Crystal	Symmetry	System	Method	Result
BaAl₂Si₂	P-3m1	-	LDA	electronic DOS in a window of about ±0.2 eV centered on the Fermi energy 0.207 states/eV per atom
IrPt₄	I4/m	uniaxial strain ε = +2% along [110]	SCAN	electronic DOS in a window of about ±0.2 eV centered on the Fermi energy 1.320 states/eV per atom; elastic strain energy 3.345 meV atom⁻¹; σ (uniaxial, tension positive) 3.303 GPa
CuTeF₆	Fm-3m	-	optB88-vdW	electronic DOS in a window of about ±0.2 eV centered on the Fermi energy 0.267 states/eV per atom
Hf2Ta3Pt	R-3m	-	WC	electronic DOS in a window of about ±0.2 eV centered on the Fermi energy 0.723 states/eV per atom